MACE-MPA-0 (machine-learned potential) predicts that Ga6Sn (P4/nbm, No. 125) (remark: without LO-TO splitting) has a top zone-centre optical mode of 196 cm-1.
GGA-PBEsol predicts that VWFe2 (P4/mmm) (remark: without LO-TO splitting) has a top zone-centre optical mode of 310 cm-1.
GGA-PBEsol predicts that FrRb4H5 (Immm, No. 71) (remark: without LO-TO splitting) has a top zone-centre optical mode of 719 cm-1.
GGA-PBEsol predicts that SrRuSi2 (P21/m) (remark: without LO-TO splitting) has a top zone-centre optical mode of 421 cm-1.
EAM (force field) predicts that MoCo3Ni4 (I4/mmm, No. 139) (remark: without LO-TO splitting) has a top zone-centre optical mode of 309 cm-1.
PET-MAD-S 1.6 (machine-learned potential) predicts that TiNb3CN3 (R3m, No. 160) (remark: without LO-TO splitting) has a top zone-centre optical mode of 619 cm-1.
GGA-PBEsol predicts that WPt4Cu3 (I4/mmm) (remark: without LO-TO splitting) has a top zone-centre optical mode of 213 cm-1.
MACE-MPA-0 (machine-learned potential) gives Sc2PdCuAl4 (Amm2, No. 38) (remark: without LO-TO splitting) a top zone-centre optical mode of 352 cm-1.
GGA-PBEsol predicts that RbSrCl3 (Pnma, No. 62) (remark: without LO-TO splitting) has a top zone-centre optical mode of 232 cm-1.
PET-OMat-S (machine-learned potential) gives TaPt (Pmma, No. 51) (remark: without LO-TO splitting) a top zone-centre optical mode of 179 cm-1.
Stillinger-Weber (force field) gives Hg3Se2Te (Cc, No. 9) (remark: without LO-TO splitting) a top zone-centre optical mode of 211 cm-1.
GGA-PBEsol gives PtPd4Bi (C2/m, No. 12) (remark: without LO-TO splitting) a top zone-centre optical mode of 192 cm-1.
PET-OMat-S (machine-learned potential) gives Ba3CaMg2 (P4/mmm, No. 123) (remark: without LO-TO splitting) a top zone-centre optical mode of 144 cm-1.
GGA-PBEsol predicts that Pd5Te2 (C2/m, No. 12) (remark: without LO-TO splitting) has a top zone-centre optical mode of 191 cm-1.
GGA-PBEsol gives Pt2NiZn (I4/mmm) (remark: without LO-TO splitting) a top zone-centre optical mode of 229 cm-1.
SevenNet-l3i5 (machine-learned potential) predicts that BaVSn2F8 (P-1, No. 2) (remark: without LO-TO splitting) has a top zone-centre optical mode of 394 cm-1.